Computed values

crystal, space group, system, theory, remark, result
"TiO2 in the rutile structure with Ti partially replaced by Bi and Ta (1 and 1, respectively, in 8 formula units)", -, "clamped single-domain crystal at 0 K, lowest-energy atomic arrangement found, optimized at zero stress, space group Cm, referred to ideal rutile axes a ≤ b", r2SCAN+rVV10 with PBEsol's Born charges and ε∞, "this method missed its lab check; the cell is polar, so this may be a frozen ferroelectric's response; undoped rutile TiO2 comes out much too soft", "dielectric constant along c between fields of ±1 MV/cm 70.9; electric polarisation induced by a 1 MV/cm field in the less polarisable sense of the c axis 5.80 μC cm⁻²; stored energy density at 1 MV/cm along c (stiffer field polarity) 2.84 J/cm³; induced dipole moment per unit volume at 1 MV/cm along +c or −c, whichever is dielectrically softer 6.58 μC cm⁻²; ESD at 1 MV/cm (along c, softer polarity) 3.38 J/cm³"
Mg_Al–Hf_Al complex at a (11-20)-oriented 180° domain wall in wurtzite-phase AlN, -, "armchair IDB, q = 0, defect sites (0.333, 0.667, 0) and (-0.667, -0.333, 0) in the nonpolar reference cell, 1 complex per 107 Å² of boundary, IDB constrained to migrate as a flat plane", LDA on r2SCAN+rVV10 geometries, not checked against measurements, "largest overall uphill energy for the domain wall to get past the defect, easier of the two directions 2.011 eV; overall energy barrier for the domain wall to pass the defect, harder direction 2.015 eV; clean-wall barrier for an equal wall area 1.946 eV"
crystalline InGaZnO4 (R3m) at a substitutional Ti doping level of 1.4×10²¹/cm³ (In-site fraction 11.1%), -, "layered Ga/Zn ordering, periodically repeated neutral impurities, r2SCAN lattice of the pure host crystal, spin-orbit coupling not included", HSE06 on r2SCAN geometries, not checked against measurements; one dopant per cell can't show mixed charge states, host-band free-carrier count per dopant 0.00
diamond-cubic germanium, Fd-3m, "V_Ge center, total spin moment of 1 μB in the -1 charge state and 2 μB in the -2 charge state, with a metastable structure in the -1 charge state", DD-r2SCAN, the spin is unsure; depends on the cell's size; such values missed their lab check, vertical emission energy for radiative electron capture at charge state -1 0.33 eV; vertical absorption energy for exciting an electron from the defect at charge -2 to the conduction band 0.39 eV; vertical photoluminescence energy for hole capture at charge -2 0.31 eV; vertical optical transition energy for hole ionization at q = -1 0.38 eV
amorphous InZnO_x (In/Zn = 1/5), -, "Zn atom (bonded to 4 O; 2.69 Å from the defect) (the lower in coupling of 2 such) at interstitial H (charge -1; as H on metal; nearest metals Zn at 1.6 Å, Zn at 1.7 Å, Zn at 2.7 Å, Zn at 2.7 Å and Zn at 2.8 Å)", LAK on r2SCAN geometries, such values missed their lab check; a learned potential made the glass; usually not the lowest form at this charge, QCC C_Q for Zn-67 -16.1 MHz
Ru (ruthenium), P6_3/mmc, "freestanding 1.17-nm-thick (10-10)-oriented thin film, 10 atomic layers thick, both surfaces Ru-terminated and cut 0.78 Å above the subsurface layer, top surface covered by an ordered O overlayer of 8.7 atoms nm⁻²", PBEsol on rescaled r2SCAN geometries, functionals differ widely on its moments, DOS at EF per conductor atom 1.00 states/(eV atom)
Y2Si2O7 glass, -, "reaction Y-O + H2O → Y-OH + H-O of one molecule with one Y-O bond, at one 2.26 Å bond picked for a low product, with the attacked Y bonded to 8 O, and the leaving O to 1 Si and 2 Y at angles of 98° and 141° to the bond", r2SCAN+rVV10, a learned potential made the glass; other bonds change too; the attacked bond doesn't fully break; a higher saddle may lie on the way, change in zero-point energy from the isolated gas molecule and empty glass to the transition state 0.00 eV
α-cristobalite SiO2(101) with 4.9 single silanols per nm², -, "reaction O-TaCl4* + BH3 → O-TaHCl3* + BH2Cl (ligand swap with a co-reactant; following O-H* + TaCl5 → O-TaCl4* + HCl; the grafted Ta is bonded to one O and one OH of the surface), 1.63 nm² cell", transition-state theory on r2SCAN+rVV10, not checked against measurements; the products lie above the transition state; the saddle may be that of another motion, "log10 of the reaction rate per free site in s⁻¹ from the gas at 1 Torr and 100 °C -0.3; log10 of the reaction rate per free site in s⁻¹ from the gas at 1 Torr and 200 °C 0.7; log10 of the reaction rate per free site in s⁻¹ from the gas at 1 Torr and 300 °C 1.4; log10 of the reaction rate per free site in s⁻¹ from the gas at 1 Torr and 400 °C 1.8; lg(k/s⁻¹), adsorbed state → TS, at 100 °C 0.2; lg(k/s⁻¹), adsorbed state → TS, at 200 °C 3.4"
Ta2N (ditantalum nitride), P-3m1, "Ta lattice sites left vacant at random, 9% of Ta sites, equivalent to 6.1 per 100 total lattice sites", DFT-PBEsol, -, d_min(N–N) 2.90 Å; shortest N–Ta distance 1.93 Å; d_min(Ta–Ta) 2.80 Å
"loss of one H atom from adsorbed AlH(CH3) to the surface, forming Al(CH3)* and H*, on Al-terminated Al3Ta(110)", -, -, RPBE//rev-vdW-DF2, this method puts whole depositions too far uphill, ΔrE for separately adsorbed species 0.64 eV
O vacancy near the amorphous Y2O3/amorphous SiO2 interface, -, "1.3 Å into the amorphous Y2O3 from interface 1, total charge +1, reaction: H in the O vacancy → the vacancy + H on a nearby anion", hybrid DFT (HSE06), one path at one site in one model; not checked against measurements, activation barrier in the forward direction 2.73 eV; barrier height for the reverse reaction 0.13 eV; EFS − EIS 2.60 eV
the gas-phase dissociation (CH2SiH3)2 → SiH3CH2CH2SiH2 + H, -, "parent molecule: 1,4-disilabutane", B2GP-PLYP-D3(BJ)//ωB97X-D3(BJ), not checked against measurements, "bond strength (BDE, 0 K) 3.84 eV"
exchange reaction RuOF4(g) + BH3(g) → RuH(O)F3(g) + BH2F(g), -, -, CCSD(T)//ωB97X-D3(BJ), "not checked against measurements; a species has a lower, rearranged form", molar reaction enthalpy ΔrH at T = 298 K -190.5 kJ/mol
gaseous GaCl3(NHMe2)⁺, -, "doublet, in loosely held pieces, cation of: trichloro(dimethylamine)gallium", ωB97X-D3(BJ), -, shortest gallium–chlorine distance 2.074 Å; gallium–nitrogen distance 4.010 Å
F on O's site in amorphous In-Ga-Zn oxide (In:Ga:Zn = 2:1:1), -, "at an O site originally bonded to In at 2.02 Å, In at 2.06 Å, In at 2.12 Å", DFT (r2SCAN), a learned potential made the glass; not checked against measurements; one site in one model, "ΔE for filling V_O with ½F2 (q = 0 → +1, EF = E_CBM, negative if favorable) -4.33 eV; ΔE for filling V_O with ½F2 (q = +2 → +1, EF = E_CBM, negative if favorable) -4.51 eV"
adsorbed Ta cluster of size n = 5 on Mo(110), -, "lowest-energy structure found, unreacted with the surface", DFT-PBEsol, the same calculation in r2SCAN+rVV10 missed its lab check, "energy gain per atom on clustering of isolated adatoms (positive if clustering is favorable) 0.67 eV; single-atom removal energy, referenced to an isolated adatom on the surface 0.62 eV; formation energy per atom with respect to bulk metal 0.55 eV; average energy per atom needed to remove all atoms of the cluster from the surface to vacuum as free atoms 8.38 eV; fragmentation energy into adsorbed clusters of 3 and 2 atoms 1.16 eV"